Computed values

crystal  space group  method  lowest ω_opt(Γ) (< 0 if imaginary) [1/cm]
Co4Ni3Ir  P2/m  SevenNet-l3i5 (machine-learned potential)  58.39
Ni₂AuAl  F4̄3m  MACE-MPA-0 (machine-learned potential)  113.4
BaNiBi2  Cmcm  PET-OMat-S (machine-learned potential)  20.77
LaHI₂  R3m  r²SCAN+D3(BJ)  71.67